First-principles data

ScTiAg2 in Pmma was studied in DFT-HSE06 (remark: doubtful), where its volume per atom equals 19.1 Å3/atom.
Within r2SCAN+rVV10, Ti3Mn in Immm (pressure: 1.5 GPa) is found to have a volume per atom of 14.9 Å3/atom.